First-principles data

DFT (PBEsol) gives V2Mo5 in C2/m a DOS near E_F (about ±0.2 eV) of 0.560 states/eV per atom, a VRH shear modulus G of 110.4 GPa, an E_Hill of 290.0 GPa, a polycrystalline Poisson's ratio ν (Hill average) of 0.313, a longitudinal sound speed in the polycrystalline material of 6.556 km/s and a polycrystalline transverse sound velocity of 3.419 km/s. DFT-LDA predicts that IrCo2Cu2Al in Imm2 (at a pressure of 12 GPa) has a DOS near E_F (about ±0.2 eV) of 1.141 states/eV per atom, an electron spin polarization in an energy window around E_F of -48.44 % and a maximum atom-resolved spin moment of 0.935 Bohr magnetons. TM gives TaMoAuAl5 in Pmm2 a DOS near E_F (about ±0.2 eV) of 0.302 states/eV per atom. HSE03 gives Au2Ag2Sn3 in Amm2 (constrained to the Ni2Ag2Sn3 lattice) a DOS near E_F (about ±0.2 eV) of 0.284 states/eV per atom.